Calculations on Ca₄Zn₃ (space group R-3m) with DFT (r2SCAN) yield a mean Bader basin volume (Ca) of 17.7 Å³ and a mean Bader basin volume (Zn) of 41.1 Å³. Calculations on Sr₂InReN₄ (space group P-1) with DFT (r2SCAN) yield an elastic constant (C45) of 3.8 GPa, an elastic constant (C46) of 2.2 GPa and an elastic constant (C56) of 2.2 GPa.